First-principles data

Q: What does r2SCAN+U give for triclinic Ca$_{2}$AgCu$_{6}$Pt$_{7}$O$_{24}$ [P$\bar{1}$, No. 2]?
A: The density is 9.11 g/cm³, the energy above competing phases is 43 meV/atom and the states at Fermi level is 0.17 per eV per atom.

Q: What does r2SCAN+rVV10 give for trigonal Zn$_{2}$GaSbN$_{4}$ [P$\bar{3}$m1, No. 164]?
A: The density is 7.02 g/cm³, the energy above competing phases is 220 meV/atom and the cohesive energy is 3.55 eV/atom.

Task: estimate the PBEsol result for ThRuInH2 [P63/mmc].
Answer: density 10.27 g/cm³ and states at Fermi level 0.42 per eV per atom

Task: estimate the r2SCAN result for cubic Ag$_{3}$Hg(AsO$_{4}$)Te [P2$_{1}$3, No. 198].
Answer: density 7.69 g/cm³ and cohesive energy 3.21 eV/atom

Q: What does r2SCAN give for orthorhombic manganese platinum boride (Mn$_{9}$Pt$_{2}$B$_{8}$) [Pbam, No. 55]?
A: The density is 8.59 g/cm³, the energy above competing phases is 132 meV/atom, the cohesive energy is 5.11 eV/atom and the states at Fermi level is 0.26 per eV per atom.

Task: estimate the r2SCAN+U result for tetragonal NiO$_{2}$ (nickel(IV) oxide) [I4$_{1}$/amd, No. 141].
Answer: density 4.98 g/cm³, energy above competing phases 380 meV/atom and states at Fermi level 0.52 per eV per atom

Task: estimate the r2SCAN result for monoclinic rubidium scandium tin oxide (RbScSnO$_{4}$) [Pm, No. 6].
Answer: density 4.44 g/cm³ and energy above competing phases 39 meV/atom

Q: What does r2SCAN+rVV10 give for cubic cesium silver yttrium chloride (Cs$_{2}$AgYCl$_{6}$) [Fm$\bar{3}$m, No. 225]?
A: The density is 3.74 g/cm³, the energy above competing phases is -16 meV/atom and the cohesive energy is 3.91 eV/atom.

In the lab, GeAs2Te4 (trigonal, R-3m) shows a density of 6.26 g/cm³ (X-ray density).
Task: estimate the r2SCAN+rVV10 result for tetragonal GeAs$_{2}$Te$_{4}$ [P4$_{2}$/m, No. 84].
Answer: density 5.04 g/cm³ and cohesive energy 2.87 eV/atom

Q: What does r2SCAN+rVV10 give for orthorhombic ordered Mg$_{0.25}$Zn$_{0.75}$O [Pmn2$_{1}$, No. 31]?
A: The density is 5.03 g/cm³, the energy above competing phases is 31 meV/atom and the cohesive energy is 4.24 eV/atom.

Task: estimate the r2SCAN result for orthorhombic sodium barium hydride (NaBaH$_{3}$) [Pnma, No. 62].
Answer: density 3.35 g/cm³, energy above competing phases 23 meV/atom and cohesive energy 2.50 eV/atom

Q: What does r2SCAN+rVV10 give for tetragonal In$_{4}$AsSe$_{3}$ [I4/mmm, No. 139]?
A: The density is 6.66 g/cm³, the energy above competing phases is 80 meV/atom, the cohesive energy is 3.22 eV/atom and the states at Fermi level is 0.33 per eV per atom.

Task: estimate the r2SCAN result for orthorhombic PdPt$_{5}$ intermetallic [Cmmm, No. 65].
Answer: density 19.67 g/cm³, energy above competing phases 5 meV/atom, cohesive energy 5.43 eV/atom and states at Fermi level 1.79 per eV per atom

Task: estimate the r2SCAN result for monoclinic calcium copper zirconium oxide (CaCu$_{2}$ZrO$_{4}$) [P2/c, No. 13].
Answer: density 4.65 g/cm³, energy above competing phases 43 meV/atom and cohesive energy 5.75 eV/atom

Task: estimate the r2SCANh result for triclinic Mg$_{8}$Nb$_{7}$O$_{24}$(PO$_{4}$) [P1, No. 1].
Answer: density 4.00 g/cm³ and energy above competing phases 57 meV/atom

Task: estimate the r2SCAN+rVV10 result for triclinic thallium hafnium sulfide (Tl$_{4}$HfS$_{4}$) [P$\bar{1}$, No. 2].
Answer: density 7.92 g/cm³, energy above competing phases -24 meV/atom and cohesive energy 4.10 eV/atom

Q: What does r2SCAN give for hexagonal YPt$_{3}$Be$_{2}$ intermetallic [P6/mmm, No. 191]?
A: The density is 12.87 g/cm³, the cohesive energy is 5.84 eV/atom and the states at Fermi level is 0.227 per eV per atom.

Task: estimate the r2SCAN+U result for monoclinic Ni(HCO$_{3}$)$_{2}$ [P2$_{1}$/c, No. 14].
Answer: density 3.00 g/cm³ and energy above competing phases 14 meV/atom

Task: estimate the r2SCAN+rVV10 result for tetragonal CdGa$_{2}$SiAs$_{4}$ [I$\bar{4}$2m, No. 121].
Answer: density 5.21 g/cm³, energy above competing phases 11 meV/atom and cohesive energy 3.36 eV/atom

Q: What does r2SCAN+rVV10 give for orthorhombic molybdenum technetium antimonide (Mo$_{8}$TcSb) [Cmcm, No. 63] (non-spin-polarized)?
A: The density is 9.93 g/cm³, the cohesive energy is 5.75 eV/atom and the states at Fermi level is 0.477 per eV per atom.

Q: What does r2SCAN+rVV10 give for rhombohedral niobium tungsten carbide (Nb$_{3}$WC$_{4}$) [R$\bar{3}$m, No. 166]?
A: The density is 9.67 g/cm³, the cohesive energy is 7.89 eV/atom and the states at Fermi level is 0.345 per eV per atom.

Q: What does r2SCAN give for Al7Ge2 [R-3m]?
A: The density is 3.72 g/cm³, the cohesive energy is 3.54 eV/atom and the states at Fermi level is 0.38 per eV per atom.

Q: What does r2SCAN give for hexagonal Ir$_{5}$Zn$_{3}$ intermetallic [P$\bar{6}$m2, No. 187] (non-spin-polarized)?
A: The density is 17.15 g/cm³, the cohesive energy is 5.07 eV/atom and the states at Fermi level is 0.71 per eV per atom.

Q: What does r2SCAN give for orthorhombic tantalum rhenium nitride (Ta$_{4}$ReN$_{3}$) [Amm2, No. 38]?
A: The density is 16.18 g/cm³, the cohesive energy is 7.70 eV/atom and the states at Fermi level is 0.131 per eV per atom.

Q: What does r2SCAN give for monoclinic Ba$_{2}$Ca(BO$_{3}$)$_{2}$ [C2/m, No. 12]?
A: The density is 4.72 g/cm³ and the cohesive energy is 6.34 eV/atom.

Q: What does r2SCAN+U give for rhombohedral iron vanadium oxide (FeVO$_{3}$) [R$\bar{3}$, No. 148]?
A: The density is 5.07 g/cm³.

Task: estimate the r2SCAN result for Ni43Au14Al2 [P-3].
Answer: density 12.18 g/cm³, energy above competing phases 43 meV/atom, cohesive energy 4.34 eV/atom and states at Fermi level 0.86 per eV per atom

Q: What does r2SCAN+U+rVV10 give for Ni3(Se2O7)(SeO4)2 [C2/c]?
A: The density is 4.34 g/cm³ and the energy above competing phases is 46 meV/atom.

Measurements on VB2 (hexagonal, P6/mmm) find a density of 5.1 g/cm³ (theoretical density).
Task: estimate the r2SCAN result for monoclinic VB$_{2}$ (vanadium diboride) [C2/m, No. 12].
Answer: density 5.09 g/cm³, energy above competing phases 69 meV/atom and states at Fermi level 0.38 per eV per atom

Q: What does r2SCAN+rVV10 give for triclinic iron aluminum silicide (Fe$_{3}$Al$_{2}$Si$_{3}$) [P$\bar{1}$, No. 2]?
A: The density is 5.34 g/cm³, the energy above competing phases is -13 meV/atom and the cohesive energy is 4.90 eV/atom.

Q: What does r2SCAN give for Zr2RuSb2 [F-43m]?
A: The density is 7.55 g/cm³, the energy above competing phases is 54 meV/atom and the cohesive energy is 5.26 eV/atom.

Q: What does r2SCAN give for orthorhombic yttrium tungsten nitride (YWN$_{3}$) [Pnma, No. 62]?
A: The density is 7.04 g/cm³, the energy above competing phases is -154 meV/atom and the cohesive energy is 6.51 eV/atom.